Calculated properties

| crystal | space group | system | theory | remark | highest stable charge [e] | lowest stable charge [e] |
|---|---|---|---|---|---|---|
| Al7InN8 | Cm | B incorporated on the Al sublattice, an ordered alloy, on the 4b site with 4 N neighbours at a mean 1.89 Å | r²SCAN with HSE06 band edges | - | 1 | 0.00 |
| tetragonal HfO2 | - | In incorporated on the Hf sublattice | r²SCAN with HSE06 band edges | a further charge may be stable; this method missed its lab check | -1 | -3 |
| CdI2-type HfS2 | - | F interstitial | HSE06 hybrid DFT | a lower state may be missing; this method missed its lab check | 1 | -1 |
| CuAu-ordered AlAs2Ga | - | N interstitial, an ordered alloy | r²SCAN with HSE06 band edges | a lower state may be missing | 1 | -1 |
| α-OSn | - | Li interstitial | DD-RSH-CAM | a lower state may be missing; this method missed its lab check | 1 | 0.00 |
| AsIn | - | Au incorporated on the In sublattice | DD-RSH-CAM | a further charge may be stable; this method missed its lab check | 0.00 | -1 |
| zinc-blende GeSi | F-43m | Ce on Ge's site | r²SCAN with HSE06 band edges | not checked against measurements | 1 | -1 |
| B-O5Ta2 | - | Si incorporated on the Ta sublattice | r²SCAN with HSE06 band edges | this method missed its lab check | 3 | -1 |
| GaInO4Zn | R3m | Ba incorporated on the In sublattice | HSE06 hybrid DFT | a further charge may be stable; not checked against measurements | 0.00 | -1 |
| AsGa | - | Hf incorporated on the Ga sublattice | HSE06 hybrid DFT | this method missed its lab check | 1 | 0.00 |
| α-quartz O2Si | - | Ga incorporated on the Si sublattice | HSE06 hybrid DFT | a lower state may be missing; a further charge may be stable; not checked against measurements | 1 | -1 |
| Ru_Pt point defect in suspended monolayer 1T-PtS2 | - | - | HSE06 hybrid DFT | a charge is only barely stable | 1 | -1 |